First-principles data

HISS predicts that an O vacancy in the near-interface region of amorphous SiO<sub>2</sub> on a single MoS<sub>2</sub> layer (a-SiO<sub>2</sub> side, 6.1 Å from interface 1, site with 2 Si nearest neighbors) (remark: one site in one model; shallow levels aren't counted) has a ground-state charge for an electron chemical potential at the VBM of monolayer MoS<sub>2</sub> of 2 e and a stable charge state with the Fermi level at the conduction band minimum of monolayer MoS<sub>2</sub> of 0.00 e. HISS gives interstitial H near the interface of amorphous Al2O3 on monolayer MoS2 (0.4 Å into the monolayer MoS2 from interface 2, bonded to 1 O at charge +1, bonded to 1 Al at charge -1) (remark: one site in one model; shallow levels aren't counted; its depth differs with its charge) a ground-state charge for an electron chemical potential at the VBM of monolayer MoS<sub>2</sub> of 1 e and a stable charge state with the Fermi level at the conduction band minimum of monolayer MoS<sub>2</sub> of -1 e. r²SCAN+rVV10 gives a (V_S + 2F) defect near the interface of amorphous HfO<sub>2</sub> with a MoS<sub>2</sub> monolayer (within 1L MoS<sub>2</sub>, 1.5 Å away from interface no. 1) (remark: one site in one model; shallow levels aren't counted) a ground-state charge for an electron chemical potential at the VBM of monolayer MoS<sub>2</sub> of 0.00 e and a stable charge state with the Fermi level at the conduction band minimum of monolayer MoS<sub>2</sub> of -1 e.